Simulation summary

Compound; System; Method; Remark; Atomic charge of the reacting N atom at the transition state from Bader analysis [e]; Atomic charge of the reacting Mo atom at the transition state from Bader analysis [e]; Atomic charge of the reacting Cl atom at the transition state from Bader analysis [e]; Atomic charge of the reacting H atom at the transition state from Bader analysis [e]
pristine β-Mo2N(001); "etch step *NH + HCl(g) → Cl (on 2 Mo) + *NH-H (HCl splitting its H-Cl bond; once the site has reacted with 1 HCl), 1.44 nm² cell"; r2SCAN+rVV10; "r2SCAN+rVV10's magnetism here may be an artefact; the saddle covers only a later part of the step; the surface is metastable, as it has a lower form"; -1.25; 0.88; -0.65; -0.07